Computed values

O-deficient site (V_O) with added Cl close to the a-Al2O3/a-InGaZnO4 interface, 6.4 Å into the a-InGaZnO4 from interface 1 by HISS (remark: one site in one model; includes a wider rearrangement of the stack; not checked against measurements) -> binding energy (positive if bound) relative to a free Cl atom (charge +1 before and after) 3.62 eV, binding energy (positive if bound) relative to a free Cl atom (Fermi level at the CBM of amorphous InGaZnO4) 2.94 eV
Cl-decorated O vacancy near the interface of amorphous SiO2 on amorphous InGaZnO4 (interface model 2), 1.2 Å into the a-InGaZnO4 from interface 1 by HSE06 (remark: one site in one model; the defect moves or rebonds away from this site; a nearby site is lower; a lower structure may be missing; not checked against measurements) -> binding energy (positive if bound) relative to a free Cl atom (Fermi level at the VBM of amorphous InGaZnO4) 0.47 eV, binding energy (positive if bound) relative to a free Cl atom (Fermi level at mid-gap of amorphous InGaZnO4) 1.78 eV, binding energy (positive if bound) relative to a free Cl atom (Fermi level at the CBM of amorphous InGaZnO4) 3.09 eV